crystal; symmetry; system; theory; remark; computed band-gap energy [eV]; expt.
wurtzite Si0.5Ge0.5; -; +1.2% uniaxial strain parallel to [11-20]; HSE06; doubtful: the step to a band edge, which was taken from another method's bands, may not hold here; 0.87; Si0.5Ge0.5 (alloy, amorphous): optical gap = 1.43 eV (film, hydrogenated a-Si,Ge:H, about 50 at.% Ge, magnetron sputtered, Tauc plot)
VPtS2Se2; P-3m1; +1.6% biaxial strain in the (0001) plane; vdW-DF-cx; -; 0.00; -
cubic SrZrO3; Pm-3m; -; r²SCAN+SOC; -; 3.87; -
strontium tin titanium oxide (Sr2SnTiO6); #123; -; HSEsol; -; 3.44; -
Ge2As2Te5; #164; -3% (0001) biaxial strain, out-of-plane dimension fixed; PBE; -; 0.00; -
sodium tantalum oxide (NaTaO3); #161; -; HSE06; -; 4.29; NaTaO3 (perovskite): band gap = 4.0 eV (undoped photocatalyst)
ordered AlP0.5As0.5; #160; -; GW (G₀W₀@LDA); -; 1.94; -
Bi6Te5Se; #156; (0001) biaxial strain, ε = -2%; HSE06@PBE; doubtful: the k-points may have missed a band edge, or a crossing of bands; 0.26; -